DFT results

compound, case, theory, remark, result
clean (001) surface of monoclinic WO3, "ordered monolayer of the thiol C12H26S (R-SH → RS* + H*, R = dodecyl, H* on a surface anion), coverage 3.69 molecules nm⁻², 2 per surface cell", rev-vdW-DF2, "this kind of calculation missed its lab check; such changes were mostly too negative; protons moved, so the layer isn't quite the equation's product", "surface-dipole contribution to the work function change on coating (vacuum-level step, no band bending) -1.84 eV"
the gas-phase dissociation PH(iPr)⁻ → P(iPr) + H⁻, -, ωB97M-V//ωB97X-D3(BJ), not checked against measurements, dissociation energy at 0 K 3.56 eV
dissociation of gas-phase ZrHCl2⁺ into ZrHCl⁺ and Cl, -, ωB97M-V//ωB97X-D3(BJ), not checked against measurements, dissociation energy at 0 K 4.69 eV
bare (-111) surface of monoclinic HfO2, "band of the Mo-Cl stretch of Cl bonded to Mo (one mode per cell) at the reacting site after the step MoO2Cl2 → MoO2Cl* + Cl*, A_cell = 1.3 nm²", PBEsol, not checked against measurements; the product may have lower forms, infrared band strength per cell for out-of-plane polarisation 39 km/mol
hydroxylated α-cristobalite SiO2(101) with 4.9 single silanols per nm², "reaction O-Hf(C5H5)(NMe2)2* + O3 → O-Hf(C5H5)(NMe2)(NMeCH2-OOOH)* (oxidant's insertion; following O-H* + HfCp(NMe2)3 → O-Hf(C5H5)(NMe2)2* + HNMe2; the grafted Hf is bonded to one O of the surface), lateral cell area of 1.63 nm²", RPBE//r2SCAN+rVV10, not checked against measurements, E(product) − E(separated reactants) -1.63 eV
bixbyite In2O3, "O-O pair (O_i–O_i), charge +1, spin 1/2, about C1 symmetry, nucleus: In with 6 O at 2.08 to 2.23 Å, 3.13 Å from the atom with the most spin", PBEsol on HSE06 geometries, the isotropic part lacks core polarization, isotropic hyperfine coupling constant a_iso for ¹¹⁵In -24.2 MHz; axial hyperfine parameter b for indium-115 (with A∥ = a + 2b) 1.90 MHz
aqueous-phase scission of the scandium–oxygen bond in Sc(OH)F(H2O)-OSc(OH)2(H2O) (a molecular model for Sc2O3) by H3PO4, "explicit solvation by 3 further H2O, 1 mol dm⁻³ etchant, mechanism in which the metal first coordinates the new ligand", ωB97M-V/C-PCM//B3LYP-D4, "this method missed its lab check; the change with temperature is unreliable; rough, as its top isn't a saddle; the metal has fewer neighbors than in many solids, so may react far more easily than its film; the metal may hold too few waters; ωB97M-V's barriers on metals are below measured ones; forms with a further bridge, which can be much lower, were left out", log10 of the Eyring rate constant per bond (s⁻¹) at 80 °C and 1 M etchant 5.9; log10 of the Eyring rate constant per bond (s⁻¹) at 160 °C and 1 M etchant 7.3
amorphous In-Ga-Zn-O (In:Ga:Zn = 2:1:1), "O atom (of a hydroxyl; neighbours In at 2.20 Å (which has 5 O), In at 2.27 Å (6 O), In at 2.42 Å (6 O); H at 0.970 Å; 0.97 Å from the defect) at interstitial H (charge +1; as a hydroxyl; nearest metals In at 2.6 Å, In at 2.7 Å, In at 2.7 Å, Zn at 2.8 Å and Ga at 3.2 Å)", LAK on r2SCAN geometries, such values missed their lab check; a learned potential made the glass, C_Q (e²qQ/h) of ¹⁷O -6.51 MHz; EFG tensor asymmetry 0.74